Computed values

At the r2SCAN on r2SCAN+rVV10 geometries level, a Cl atom (bonded to 2 La of the surface; accepting 3 H bonds from O) of reacted SiMe3Cl (split into C3H9Si (on O) and Cl (on La)) on hydroxylated (0001) slab of hexagonal La2O3 (OH coverage: 10.0 nm⁻²) (coverage 0.83 per nm²) (remark: one of several forms of this termination; the surface is metastable, as it has a lower form; other products may be lower) shows a Bader atomic charge q(Cl) in the electronic ground state of -0.81 e.
According to r²SCAN, Cl on O's site next to Li on Ga's site in beta-Ga2O3 (C2/m) (charge -1, on the Ga site with 4 O at 1.84 to 1.87 Å and the O site with 3 Ga at 1.84 to 1.94 Å, atom: Cl with 1 Li at 2.28 Å, 2 Ga at 2.32 Å and 5 O at 2.90 to 2.95 Å, part of the defect) has a ground-state q_Bader(Cl) of -0.64 e.
According to r2SCAN on r2SCAN+rVV10 geometries, a Cl atom (in CH3AlCl2; bonded to Al, and to Ti of the surface; one of 2 alike) of reacted AlMeCl2 (inserted into a surface bond) on bare C54-TiSi2(001) (coverage 0.64 per nm²) (remark: the thin slab distorts; the surface is metastable, as it has a lower form; other products may be lower) has a Bader atomic charge q(Cl) in the electronic ground state of -0.80 e, a QTAIM charge of Cl in the presence of the core hole, including the hole's charge of -0.11 e, a number of electrons gained by the adsorbate on core-hole formation from Bader analysis, which overestimates the charge transfer of 0.46 and a max–min spread in initial-state Cl 2p3/2 chemical shifts among like atoms of 0.07 eV.
According to r2SCAN on r2SCAN+rVV10 geometries, a Cl atom (bonded to 3 Pt of the surface) of the adsorbed product of the step SiCl4 → SiCl3* + Cl* on pristine platinum (111) substrate (coverage 0.94 per nm²) (remark: the program warned about the relaxation's electronic state; the product may have lower forms) has a Bader atomic charge q(Cl) in the electronic ground state of -0.30 e, a QTAIM charge of Cl in the presence of the core hole, including the hole's charge of 0.04 e and a number of electrons gained by the adsorbate on core-hole formation from Bader analysis, which overestimates the charge transfer of 0.69.
At the r2SCAN on r2SCAN+rVV10 geometries level, a Cl atom (bonded to Si) of intact adsorbed SiH2Cl2 on bare monoclinic ZrO2(-111) (coverage 0.75 per nm²) (remark: at best metastable, as a reacted form is lower) shows a Bader atomic charge q(Cl) in the electronic ground state of -0.78 e, a QTAIM charge of Cl in the presence of the core hole, including the hole's charge of 0.00 e and a number of electrons gained by the adsorbate on core-hole formation from Bader analysis, which overestimates the charge transfer of 0.16.
According to r2SCAN on r2SCAN+rVV10 geometries, a Cl atom (bonded to Ti, and to Al of the surface; one of 2 alike) of intact adsorbed TiCl4 on AlN(0001), with three F for every four top Al atoms (coverage 1.00 per nm²) (remark: the slab has an unscreened polarization field; a bond of the surface opens) has a Bader atomic charge q(Cl) in the electronic ground state of -0.69 e, a QTAIM charge of Cl in the presence of the core hole, including the hole's charge of 0.01 e and a number of electrons gained by the adsorbate on core-hole formation from Bader analysis, which overestimates the charge transfer of 0.15.
At the r2SCAN on r2SCAN+rVV10 geometries level, a Cl atom (bonded to Ge; 2.1 Å above the adsorbate-free surface's top heavy atom; one of 2 alike) of intact adsorbed GeCl4 on (2×2)-O_fcc/Ir(111) at θ_O = 0.25 (coverage 0.98 per nm²) (remark: at best metastable, as a reacted form is lower) shows a Bader atomic charge q(Cl) in the electronic ground state of -0.50 e, a QTAIM charge of Cl in the presence of the core hole, including the hole's charge of 0.07 e and a number of electrons gained by the adsorbate on core-hole formation from Bader analysis, which overestimates the charge transfer of 0.62.
At the r2SCAN on r2SCAN+rVV10 geometries level, a Cl atom (in Cl3Mo; bonded to Mo, and to 2 Cu of the surface) of the adsorbed product of the step MoCl4* → MoCl3* + Cl* (earlier: MoCl5 dissociates at its bond to Cl) on bare Cu(111) (coverage 1.14 per nm²) (remark: the product may have lower forms) shows a Bader atomic charge q(Cl) in the electronic ground state of -0.56 e, a QTAIM charge of Cl in the presence of the core hole, including the hole's charge of -0.04 e and a number of electrons gained by the adsorbate on core-hole formation from Bader analysis, which overestimates the charge transfer of 0.70.